First-principles data

| compound | space group | functional | remark | result |
|---|---|---|---|---|
| C4H10CuIN2 | C2/m, monoclinic | r²SCAN+rVV10 | - | mean electron mass 0.65 m_e |
| Ga4CdBaO8 | Imm2, orthorhombic | r²SCAN shifted to the HSE06 gap | - | refractive index at 589 nm (along a) 1.86; refractive index at 589 nm (along b) 1.88; refractive index at 589 nm (along c) 1.87 |
| ZnTi2N | R-3m, rhombohedral | r²SCAN | - | permittivity at 633 nm (ε1) -0.88; permittivity at 633 nm (ε2) 23 |
| SbSe | C2/m, monoclinic | r²SCAN+rVV10 | - | mean Bader charge (Sb) 0.64 e; mean Bader charge (Se) -0.64 e |
| YRb2P2S7 | C2, monoclinic | r²SCAN+rVV10 shifted to the HSE06 gap | - | refractive index at 589 nm (at 28° from a) 2.16; refractive index at 589 nm (along b) 2.24; refractive index at 589 nm (at 47° from c) 2.29 |
| Al2MgTe4 | I-4, tetragonal | r²SCAN+rVV10 shifted to the HSE06 gap | - | onset of direct absorption at 1 per μm 3.25 eV; theoretical onset above band gap 0.32 eV; onset of direct absorption at 10 per μm 3.60 eV; direct absorption at 589 nm 0.00 per μm; efficiency of an ideal solar cell 0.5 μm thick by direct absorption 2.8 % |
| In6Ba4O13 | Iba2, orthorhombic | r²SCAN shifted to the HSE06 gap | - | refractive index at long wavelengths 2.02; electronic permittivity 4.06; refractive index at 589 nm 2.10; birefringence at long wavelengths 0.056; birefringence at 589 nm 0.065; onset of direct absorption at 1 per μm 2.73 eV |
| AuFeO | Cm, monoclinic | HSE | - | theoretical band gap 0.0 eV |
| InScY2C | P4/mmm, tetragonal | r²SCAN | - | reflectance (450 nm) 51 %; reflectance (550 nm) 50 %; reflectance (633 nm) 47 %; reflectance (650 nm) 47 % |
| TaHfLaO6 | P-31c, trigonal | r²SCAN | - | energy above hull 49 meV/atom; cohesive energy 7.49 eV/atom; density 7.65 g/cm³; formation energy with spin-orbit coupling -3.564 eV/atom |
| Ni4ZnAl | C2/m | r²SCAN | - | elastic constant (C46) -29.2 GPa |
| CuPt3Ni2 | P4/mmm, tetragonal | r²SCAN | - | mean Bader charge (Ni) 0.46 e; mean Bader charge (Pt) -0.43 e; mean Bader charge (Cu) 0.38 e |
| CaYAuSi3 | Fmmm | r²SCAN | - | resistivity times mean free path along worst axis 28.6 ×10⁻¹⁶ Ω m² |
| URb2S2Br2 | I4/mmm, tetragonal | r²SCAN+rVV10 shifted to the HSE06 gap | - | theoretical onset above band gap 0.26 eV; onset of direct absorption at 10 per μm 2.88 eV; direct absorption at 589 nm 0.00 per μm; efficiency of an ideal solar cell 0.5 μm thick by direct absorption 9.2 % |
| BiIrTi6 | Pm-3, cubic | r²SCAN | metallic, and in good metals electrons carry most of the heat | bulk over shear modulus 2.59; longitudinal sound speed 5.00 km/s; transverse sound speed 2.53 km/s; mean sound speed 2.83 km/s; Debye temperature 328 K; minimum lattice thermal conductivity 0.85 W/(m K) |
| Au6PdSc | C2/m, monoclinic | r²SCAN | - | nearest neighbours (Au–Au) 2.88 Å; nearest neighbours (Pd–Au) 2.88 Å; nearest neighbours (Sc–Au) 2.89 Å |
| LaNi2Au | Pmma | r²SCAN | - | mean Bader charge (La) 1.49 e; mean Bader charge (Ni) -0.24 e; mean Bader charge (Au) -1.00 e |
| Ga3Ag6Ca2 | P-62m, hexagonal | r²SCAN | - | interband ε2 (3 eV) 4.2; interband ε2 (5 eV) 4.7 |
| InTi6Sb2 | P-62m, hexagonal | r²SCAN | - | shear modulus 44.0 GPa; Young's modulus 117 GPa; Poisson ratio 0.33; density 6.28 g/cm³; hydrostatic bulk modulus 115 GPa; universal anisotropy index 0.29 |
| Y4N3 | R-3m, rhombohedral | r²SCAN+rVV10 | - | width of hyperbolic range 0.15 eV; mean interband ε2 from 800 to 2500 nm 20 |
| CaIrPdSi2 | I-4m2 | r²SCAN | - | resistivity times mean free path along worst axis 17.3 ×10⁻¹⁶ Ω m² |
| In2Ir4SrGe4 | I-42m, tetragonal | r²SCAN | - | volume 19 Å³/atom |
| AgMgCa | Cmcm, orthorhombic | r²SCAN | - | plasma frequency 5.17 eV; rms Fermi velocity 7.09 ×10⁵ m/s; resistivity times mean free path 14.0 ×10⁻¹⁶ Ω m²; lowest plasma frequency 4.32 eV; highest plasma frequency 6.27 eV; resistivity times mean free path along best axis 10.7 ×10⁻¹⁶ Ω m² |
| V6AuSb | Pm-3 | r²SCAN | - | shear modulus 79.4 GPa; Young's modulus 199 GPa; Poisson ratio 0.25; density 8.56 g/cm³; hydrostatic bulk modulus 134 GPa; universal anisotropy index 0.26 |